According to HSE06 ΔSCF on r²SCAN+rVV10 geometries, a surface Hf atom (bonded to 5 O, and to Cl of the adsorbate; 0.6 Å below the adsorbate-free surface's top heavy atom) beside intact adsorbed ZrCl4 on bare m-HfO₂(001) surface (adsorbed at an areal density of 0.95/nm²) (remark: its lab check passed, but had no case like this; the surface is metastable, as it has a lower form; partly dissociated, with a bond stretched by over 18%; its calibration, in a metal, may not carry over; a bond of the surface opens; less sure for a transition metal in a compound) has an EB(Hf 4f7/2) (adsorbate-free surface E_vac = 0, calibrated to one experimental line) of 22.33 eV.